Simulation summary

Calculations on orthorhombic Ni₂Ca₃As₃ in Cmcm with DFT-r2SCAN yield a colour CIELAB (L*) of 61, a colour CIELAB (a*) of 3, a colour CIELAB (b*) of 0.00 and a colour CIELAB (C*) of 3.